TiPtSn (F-43m), fixed TiPtGe cell by DFT-HSE06 -> calculated minimum vertical band gap 2.516 eV
Ba2YZrO6 (C2/m), (001) in-plane biaxial strain of +2.4% by DFT-HSE06 -> density of states within about 0.2 eV of the Fermi energy 0.633 states/eV per atom, strain energy 10.28 meV atom⁻¹, mean in-plane stress σ_∥ (positive = tensile) 4.492 GPa